Simulation summary

When the band of the bend of OH bonded to Hf and Si (mixed with the bend of OH bonded to Si; motion of the slab's own bonds; the higher in wavenumber of 2 such; 2 modes per cell) at the reacting site before the step Hf-O-H* + ZrCl4 → Hf-O-ZrCl3* + HCl (earlier: HfCl4 binds at O-H and loses Cl as HCl, then H2O replaces the grafted group's Cl with OH, releasing HCl (three times)) on (101)-oriented alpha-cristobalite SiO2 with 4.9 Q3 Si-OH surface sites per nm² (in-plane cell area of 1.6 nm²) is calculated with r2SCAN+rVV10 (remark: such values missed their lab check in r2SCAN+rVV10), the harmonic frequency ω of the band's lowest-frequency mode is 996 cm⁻¹, the ω_harm (highest mode of the band) is 1015 cm⁻¹, the ν̃_harm (E ⊥ surface) is 996 cm⁻¹ and the harmonic vibrational frequency (E ∥ surface) is 1005 cm⁻¹.
We ran r2SCAN+rVV10 on the band of the bend of SiH bonded to three Si (4 modes per cell) at the reacting site before the step GeH3* → GeH* + H2(g) (at two bonded surface atoms (Si-GeH3 and Si-H)) on otherwise hydrogen-terminated Si(110) surface (in-plane cell area of 1.3 nm²) and found that its harmonic frequency ω of the band's lowest-frequency mode is 611 cm⁻¹ and its ω_harm (highest mode of the band) is 654 cm⁻¹.